| formula | space group | method | mean atomic volume [Å³/atom] |
|---|---|---|---|
| CsK3Sc2In2O8 | C2/m | r2SCAN | 14.9 |